W₃Nb₃Pt₂ (#25) | DFT-LDA | volume 15.9 Å³/atom
Hf₂TeSe₆ (#162) | DFT-LDA (remark: doubtful: it includes the strain energy of another functional's geometry) | formation energy -0.86 eV/atom